Calculations on yttrium germanide (Y3Ge2) (P4/mbm, #127) with AM05 (remark: doubtful: it includes the strain energy of another functional's geometry) yield a ΔHf of -0.86 eV/atom.